Computed values

A (100) slab of SrMgPd₂Ga [#119] (4.2 Å film) was studied in GGA-PBEsol (remark: doubtful), where its density of states within about 0.2 eV of the Fermi level equals 0.433 states/eV per atom.
Within r2SCAN meta-GGA, a (110) slab of ordered CdSe₀.₅Te₀.₅ [#122] (4.4 Å film) is found to have an electron affinity of 3.49 eV.
Within MACE-MPA-0 (machine-learned potential), Ba₅Zn₄Ga [#123] is found to have an elastic constant C44 of 18.98 GPa, a Poisson's ratio (Hill average) of 0.228, a longitudinal speed of sound in a polycrystal of 3.204 km/s, a transverse speed of sound in a polycrystal of 1.901 km/s and an elastic Debye temperature of 192.4 K.
HgZn4S2Se3 [Cm] was studied in GGA-PBEsol, where its volume equals 22.3 Å³/atom.
Cs₂SrZn₂S₄ [#12] was studied in HSE06 hybrid DFT, where its theoretical smallest direct gap equals 3.550 eV.
Indium at the gold position (InAu) (next to 6 Au and 6 Pd) in Pd₂Au₇ [#162] (1 in 21) was studied in r2SCAN meta-GGA (remark: doubtful), where its substitution energy equals -1.21 eV.
A neutral strontium self-interstitial (Srᵢ) in Sr₃Pd₄Sb₄ [#71] (33-atom cell, from the pure elements) was studied in HSE06 hybrid DFT (remark: doubtful: it includes the strain energy of another functional's geometry), where its formation energy equals 1.12 eV.
A (100) slab of CsMgBi [#129] (7.5 Å film) was studied in BLYP+D3(BJ), where its electron affinity equals 2.09 eV.
A (100) slab of RbNa₂NiO₂ [#139] (9.3 Å film) was studied in HSE06 hybrid DFT, where its largest spin moment on one atom equals 0.950 μB.
Within HSE06 hybrid DFT, carbon at the germanium position (CGe) (site 3 of 5) in SnGe₅Si₈ [#44] (1 in 10) (remark: doubtful: it includes the strain energy of another functional's geometry) is found to have a substitution energy of 1.93 eV.
Mn₂Fe₃Pd₃Ni₂ [#99] was studied in SevenNet-0 (machine-learned potential) (remark: not the ground state; doubtful: it relaxed to a cell whose proportions differ from the given one's by over 8%), where its bulk modulus equals 135 GPa.
Within r2SCAN meta-GGA, ordered Cs₀.₅Na₀.₅CdSb [#164] is found to have a formation energy of -0.48 eV/atom.
A (112̄0) slab of Ti₃CrN₄ [#166] (5.9 Å film) was studied in GGA-PBEsol (remark: doubtful), where its surface energy equals 2.77 J/m2.
Within GGA-PBEsol, TiNbMo₆ [#123] is found to have a density of states within about 0.4 eV of the Fermi level of 0.638 states/eV per atom.
A (100) slab of MgRh₂Ni [#119] (5.6 Å film) was studied in r2SCAN meta-GGA, where its work function equals 4.45 eV.
Within DFT-LDA, a (110) slab of CaSc₄Pd₅ [#123] (9.4 Å film) is found to have a density of states within about 0.2 eV of the Fermi level of 0.640 states/eV per atom.
Within GGA-PBEsol, a (010) slab of Rh₂AgZn₃ [#65] (6.3 Å film) is found to have a work function of 4.90 eV.
Within GGA-PBEsol, LaPtGe₂ [#11] is found to have a theoretical band gap of 0.00 eV.
Silicon at the gallium position (SiGa) (next to 4 As) in In₂GaAs₂Sb [#25] (1 in 4) was studied in HSE06 hybrid DFT, where its theoretical gap between filled and empty levels equals 0.000 eV.
Within HSE06 hybrid DFT, a (110) slab of CoNiSi [#62] (7.3 Å film) is found to have a density of states within about 0.2 eV of the Fermi level of 0.169 states/eV per atom, a spin polarisation near the Fermi level of 61.07 % and a largest spin moment on one atom of 1.775 μB.
Within HISS, a (110) slab of gallium tantalate (GaTaO₄) [#30] (8.5 Å film) is found to have a theoretical smallest direct gap of 5.911 eV.
Within HSE06 hybrid DFT, tin at the indium position (SnIn) in antiperovskite Sm₃InN (1 in 8) is found to have a net spin moment of the cell of 129.4 μB and a largest spin moment on one atom of 5.216 μB.
Within PET-OMAD-S (machine-learned potential), a neutral Au vacancy (next to 6 Ag, 3 Au and 3 Sn) in Au3Ag4Sn2 [C2/m] (36-atom cell, from the pure elements) is found to have a formation energy of 0.52 eV.
Chlorine at the sulfur position (ClS) (next to 2 Pt and 1 Zr) in ZrPt₃S₃Se₅ [#6] (1 in 6) was studied in HSE06+D3(BJ), where its substitution energy equals 0.34 eV.
Within GGA-PBEsol, cadmium at the zinc position (CdZn) in CaRhZn [#12] (1 in 12) (remark: doubtful: it relaxed to a cell whose proportions differ from the given one's by over 8%) is found to have a density of states within about 0.4 eV of the Fermi level of 0.579 states/eV per atom.
A (110) slab of K₂MnH₆ [#225] (8.6 Å film) was studied in MS0, where its ionization energy equals 6.10 eV.
Within r2SCAN+rVV10, a (112̄0) slab of NiAgCu₃ [#160] (3.9 Å film) (remark: doubtful: it includes the strain energy of another functional's geometry) is found to have a surface energy of 1.84 J/m2.
Within GGA-PBEsol, a (110) slab of AgBi₂F₈ [#12] (7.0 Å film) is found to have a mean distance to the nearest neighbour of 2.166 Å, a distance between the film's outermost nuclei of 7.138 Å and a shortest distance between two atoms of 2.073 Å.
Within HSE06 hybrid DFT, a neutral calcium self-interstitial (Caᵢ) in CaLa₉Y₂ [#123] (24-atom cell) is found to have a density of states within about 0.4 eV of the Fermi level of 0.952 states/eV per atom.
Within CHGNet 0.3.0 (machine-learned potential), the (001) surface of SmVO3 [Pnma] (8.1 Å film) is found to have a surface energy of 0.85 J/m2.
Within DFT-LDA, a (110) slab of IrRhGe₄ [#141] (4.2 Å film) is found to have a work function of 4.76 eV.
Within vdW-DF-cx, Ta₅V₄Mo [#8] is found to have a density of states within about 0.4 eV of the Fermi level of 1.374 states/eV per atom.